Calculations on vacant O site near the boundary between non-crystalline HfO2 and non-crystalline In2O3 (d = 6.5 Å from interface 1 into a-In2O3, local coordination 4 × In) with TASK (remark: one site in one model; shallow levels aren't counted; a lower structure may be missing) yield a stable charge state at the a-In2O3 VBM of 2 e and a stable charge q with the Fermi energy at the amorphous In2O3 conduction-band edge of 0.00 e.